Calculated properties

MACE-MPA-0 (machine-learned potential) predicts that Rb2KTaNb2O9 (P3m1, trigonal) has an energy of mixing from Rb2KNb3O9 and Rb2KTa3O9 in the P3m1 structure of 1.494 meV/atom.